{"compound": "K3HSe2O8", "space_group": "C2/m", "method": "HSE06", "formation energy per atom [eV atom⁻¹]": -1.28}
{"compound": "BaSi₄O₉", "space_group": "P6̄c2", "method": "r2SCAN", "formation energy per atom [eV atom⁻¹]": -3.14}
{"compound": "SnGeIn₄Te₈", "space_group": "C2/m", "system": "2D form, 1L", "method": "optB88-vdW", "remark": "doubtful: it includes the strain energy of another functional's geometry", "formation energy per atom [eV atom⁻¹]": -0.18}
{"compound": "Sn₃Pd₁₂Ca", "space_group": "P4/mmm", "method": "rMS-RPBEl", "remark": "doubtful: it includes the strain energy of another functional's geometry", "formation energy per atom [eV atom⁻¹]": -0.51}
{"compound": "Zn₂PSb₃", "space_group": "Cmc2₁", "method": "r2SCAN", "formation energy per atom [eV atom⁻¹]": 0.02}
{"compound": "Au₂ThSi₂", "space_group": "I4/mmm", "method": "r2SCAN", "formation energy per atom [eV atom⁻¹]": -0.58}
{"compound": "In₂ZnLaMg", "space_group": "I4̄m2", "method": "HSE06", "remark": "doubtful: it includes the strain energy of another functional's geometry", "formation energy per atom [eV atom⁻¹]": -0.43}
{"compound": "V₂MgO₂F₈", "space_group": "C2/m", "system": "2D form, 1L", "method": "LDA", "remark": "doubtful: it includes the strain energy of another functional's geometry", "formation energy per atom [eV atom⁻¹]": -3.13}
{"compound": "PdPt₂Se₆", "space_group": "P3̄1m", "system": "2D form, 1L", "method": "MS0", "remark": "doubtful: it includes the strain energy of another functional's geometry", "formation energy per atom [eV atom⁻¹]": -0.38}
{"compound": "CaS2C2O6F6", "space_group": "R-3", "system": "sheet, 1 layer", "method": "mBEEF", "remark": "doubtful: it includes the strain energy of another functional's geometry", "formation energy per atom [eV atom⁻¹]": -1.93}
{"compound": "TaCs₃S₂Se₂", "space_group": "Fmm2", "method": "r2SCAN", "formation energy per atom [eV atom⁻¹]": -1.44}
{"compound": "Y3PtPd2In3", "space_group": "P-62m", "method": "MACE-MPA-0 (machine-learned potential)", "formation energy per atom [eV atom⁻¹]": -0.88}
{"compound": "MoTaSe₄", "space_group": "Pmma", "system": "2D form, 1L", "method": "rVV10", "formation energy per atom [eV atom⁻¹]": -0.55}
{"compound": "In₂Sc₃Y₂N₇", "space_group": "I4mm", "method": "MS2", "remark": "doubtful: it includes the strain energy of another functional's geometry", "formation energy per atom [eV atom⁻¹]": -1.32}
{"compound": "RhYMg", "space_group": "Pnma", "method": "HSE06", "remark": "doubtful: it includes the strain energy of another functional's geometry", "formation energy per atom [eV atom⁻¹]": -0.77}
{"compound": "Pt2In3", "space_group": "P-3m1", "method": "MACE-MPA-0 (machine-learned potential)", "formation energy per atom [eV atom⁻¹]": -0.49}
{"compound": "Sn₂Zn₄Co₄SiGe", "space_group": "Imm2", "method": "MACE-MPA-0 (machine-learned potential)", "formation energy per atom [eV atom⁻¹]": -0.09}
{"compound": "In2Po5", "space_group": "C2/m", "method": "LDA", "formation energy per atom [eV atom⁻¹]": -0.12}
{"compound": "Ta3Nb3In2", "space_group": "I4mm", "method": "vdW-DF-cx", "remark": "doubtful: it includes the strain energy of another functional's geometry", "formation energy per atom [eV atom⁻¹]": -0.01}
{"compound": "Cd₃MgSe₂Te₂", "space_group": "Cm", "method": "r2SCAN", "formation energy per atom [eV atom⁻¹]": -0.81}
{"compound": "Ga₂In₆Te₃Se₃S₂", "space_group": "Cm", "method": "PBEsol+D3", "remark": "doubtful: it includes the strain energy of another functional's geometry", "formation energy per atom [eV atom⁻¹]": -0.44}
{"compound": "V₄C₂PS", "space_group": "P6̄m2", "method": "rMS-RPBEl", "remark": "doubtful: it includes the strain energy of another functional's geometry", "formation energy per atom [eV atom⁻¹]": -0.69}
{"compound": "Ag₂FeSc₃", "space_group": "Cmmm", "method": "r2SCAN", "formation energy per atom [eV atom⁻¹]": -0.13}
{"compound": "Zn₃MgCa₂Sr₂", "space_group": "Fmmm", "method": "r2SCAN", "formation energy per atom [eV atom⁻¹]": -0.13}